Calculated properties

monoclinic Ti2Ru3Ni2Al3(100) slab (C2/m, No. 12), d_slab = 11.9 Å by PBEsol → vacuum work function 3.8 eV
Hf4NiAl (P4/mcc), (101) surface, 6.1 Å film by r2SCAN+rVV10 → vacuum work function 3.9 eV
tetragonal Ti4Fe(100) slab (I4/m, No. 87), d_slab = 3.5 Å by HISS → vacuum work function 3.1 eV
rhombohedral PbSnSe2(11-20) slab (R-3m, No. 166), d_slab = 10.6 Å by PBEsol → vacuum work function 4.2 eV
tetragonal SrRu2GeAs(100) slab (I4mm, No. 107), d_slab = 8.5 Å by r2SCAN → vacuum work function 3.9 eV
tetragonal Ni5Cu(101) slab (P4/mmm, No. 123), d_slab = 9.6 Å by r2SCAN → vacuum work function 4.4 eV
monoclinic V2Mo5(100) slab (C2/m, No. 12), d_slab = 9.6 Å by r2SCAN → vacuum work function 4.1 eV
TaPt2, (001) film, ~8 Å thick ({11-20} of the parent hexagonal lattice), outermost Ta replaced by Nb by optB88-vdW → vacuum work function 4.4 eV
tetragonal Sc2FeAg(110) slab (P4/mmm, No. 123), d_slab = 8.8 Å by HISS+SOC (remark: doubtful) → vacuum work function 3.7 eV
SrAuP (I-4m2), (100) surface, 6.4 Å film by HSE06 → vacuum work function 3.5 eV
tetragonal SrMnSb2(100) slab (P4/nmm, No. 129), d_slab = 6.5 Å by HSE06 (remark: not the ground state; doubtful) → vacuum work function 3.5 eV
monoclinic Ti2Nb2CN3(010) slab (C2/m, No. 12), d_slab = 4.6 Å by HSE06 → vacuum work function 3.5 eV
tetragonal LaZnAs2(100) slab (P4/nmm, No. 129), d_slab = 6.1 Å by HSE06 → vacuum work function 4.0 eV
orthorhombic LaNi2Zn5(010) slab (Immm, No. 71), d_slab = 7.2 Å by r2SCAN → vacuum work function 3.9 eV
monoclinic Al2Cu(010) slab (P21/m, No. 11), d_slab = 5.6 Å by r2SCAN+D4 → vacuum work function 4.3 eV
Ni5SnAs2 (Immm), (001) surface, 5.6 Å film by PBEsol → vacuum work function 5.0 eV